Computed values

crystal, space group, system, method, remark, result
Ag(111) at zero adsorbate coverage, -, "etch step CCl4(g) → CCl3 (on 1 Ag) + Cl (on 3 Ag) (CCl4 breaking its C-Cl bond), A = 1.15 nm² per surface cell", rev-vdW-DF2//r2SCAN+rVV10, not checked against measurements, ΔE‡ relative to the adsorbed state 0.21 eV; energy of the TS referenced to the separated reactants -0.16 eV; reverse barrier 1.15 eV; overall barrier (largest rise from any state to a later one) 0.21 eV
Ta, "Im-3m, no. 229", "randomly placed Ti atoms on Ta sites, 6.0 for every 100 atomic sites of the perfect crystal", DFT (PBEsol), -, "RMS atomic displacement from lattice sites 0.01 Å; maximum principal strain relative to the perfect crystal at equal volume, in any cell, ±2 percentage points 0.4 %"